DFT results

According to DFT (r2SCAN), an In atom (with a share of the trapped electrons; neighbours O at 2.11, 2.18, 2.18 and 2.30 Å; nearest metal In at 2.89 Å; 2.71 Å from the defect) at interstitial H (charge -1; as a hydroxyl; nearest metals Ga at 2.4 Å, Ga at 2.7 Å, In at 2.7 Å, Ga at 2.8 Å and Ga at 3.1 Å) in non-crystalline In–Ga–Zn oxide with [In]:[Ga]:[Zn] = 2:1:1 (remark: a learned potential made the glass; the structure isn't a minimum in HSE06; it may ionize in a larger cell; metals trap two of the electrons, and in HSE06 such forms are almost never as stable as charge +1) has a defect-induced increase in the s-electron population of the atom's sphere of 0.14. At the DFT (r2SCAN) level, an In atom (with a share of the trapped electrons; neighbours O at 2.19, 2.20, 2.24, 2.28 and 2.63 Å; nearest metal Ga at 2.78 Å; 1.84 Å from the defect) at an O vacancy (charge 0; the missing O was bonded to 2 In and 1 Ga; nearest metals Ga at 1.4 Å, In at 1.8 Å, In at 2.3 Å, Zn at 2.7 Å and Zn at 3.4 Å) in non-crystalline In–Ga–Zn oxide with [In]:[Ga]:[Zn] = 4:2:3 (remark: a learned potential made the glass) shows a defect-induced increase in the s-electron population of the atom's sphere of 0.12. According to DFT (r2SCAN), a Ga atom (with a share of the trapped electrons; neighbours O at 1.84, 1.91 and 1.92 Å; nearest metal In at 2.84 Å; 1.83 Å from the defect) at an O vacancy (charge 0; the missing O was bonded to 2 In, 1 Ga and 1 Zn; nearest metals Ga at 1.8 Å, In at 2.1 Å, In at 2.1 Å, Zn at 2.5 Å and Ga at 3.5 Å) in non-crystalline In–Ga–Zn oxide with [In]:[Ga]:[Zn] = 5:1:3 (remark: a learned potential made the glass) has a defect-induced increase in the s-electron population of the atom's sphere of 0.07. According to DFT (r2SCAN), a Ga atom (with a share of the trapped electrons; neighbours O at 1.88, 1.94 and 2.00 Å; nearest metal Zn at 2.42 Å; 4.23 Å from the defect) at interstitial H (charge -1; as a hydroxyl; nearest metals Zn at 2.4 Å, Zn at 2.4 Å, Zn at 2.5 Å, In at 2.8 Å and In at 2.9 Å) in non-crystalline In–Ga–Zn oxide with [In]:[Ga]:[Zn] = 3:1:2 (remark: a learned potential made the glass; metals trap two of the electrons, and in HSE06 such forms are almost never as stable as charge +1) has a defect-induced increase in the s-electron population of the atom's sphere of 0.16. At the DFT (r2SCAN) level, a Zn atom (with a share of the trapped electrons; neighbours O at 1.98, 1.99 and 2.02 Å; nearest metal Ga at 2.36 Å; 4.23 Å from the defect) at an O vacancy holding one H (charge -1; as H on metal; the missing O was bonded to 2 In, 1 Ga and 1 Zn; nearest metals Ga at 1.8 Å, In at 1.9 Å, Zn at 2.6 Å, In at 3.0 Å and Ga at 3.6 Å) in amorphous In-Ga-Zn oxide (In:Ga:Zn = 1:3:2) (remark: a learned potential made the glass; it may ionize in a larger cell; metals trap two of the electrons, and in HSE06 such forms are almost never as stable as charge +1) shows a defect-induced increase in the s-electron population of the atom's sphere of 0.09. At the DFT (r2SCAN) level, an In atom (with a share of the trapped electrons; neighbours O at 2.13, 2.22 and 2.32 Å; nearest metal In at 2.77 Å; 4.4 Å from the defect) at interstitial H (charge -1; as a hydroxyl; nearest metals In at 2.5 Å, In at 2.7 Å, Ga at 2.8 Å, In at 2.8 Å and In at 2.9 Å) in non-crystalline In–Ga–Zn oxide with [In]:[Ga]:[Zn] = 2:2:1 (remark: a learned potential made the glass; metals trap two of the electrons, and in HSE06 such forms are almost never as stable as charge +1) shows a defect-induced increase in the s-electron population of the atom's sphere of 0.14. According to DFT (r2SCAN), a Ga atom (with a share of the trapped electrons; neighbours O at 1.89, 1.90, 1.95 and 2.10 Å; nearest metal Ga at 2.38 Å; 1.45 Å from the defect) at an O vacancy holding one H (charge -1; as H on metal; the missing O was bonded to 2 Ga and 2 Zn; nearest metals Ga at 1.4 Å, Ga at 1.7 Å, Ga at 2.1 Å, Ga at 3.0 Å and Ga at 3.6 Å) in amorphous Ga-Zn-O with Ga:Zn = 5:1 (remark: a learned potential made the glass; metals trap two of the electrons, and in HSE06 such forms are almost never as stable as charge +1) has a defect-induced increase in the s-electron population of the atom's sphere of 0.09. According to DFT (r2SCAN), an In atom (with a share of the trapped electrons; neighbours O at 2.13, 2.14, 2.16, 2.31 and 2.61 Å; nearest metal In at 2.96 Å; 3.09 Å from the defect) at interstitial H (charge -1; as a hydroxyl; nearest metals In at 2.4 Å, In at 2.5 Å, Ga at 2.8 Å, In at 2.9 Å and In at 3.0 Å) in amorphous In-Ga-O with In:Ga = 1:1 (remark: a learned potential made the glass; it may ionize in a larger cell; metals trap two of the electrons, and in HSE06 such forms are almost never as stable as charge +1; includes a lasting rearrangement of the glass) has a defect-induced increase in the s-electron population of the atom's sphere of 0.07.